Compound	Space group	System	Theory	Electronic DOS in a window of about ±0.4 eV centered on the Fermi energy [states/eV per atom]
delta-MoN	P63mc	W substituting for Mo (site 2 of 2), 1 in 16	DFT-PBEsol	0.402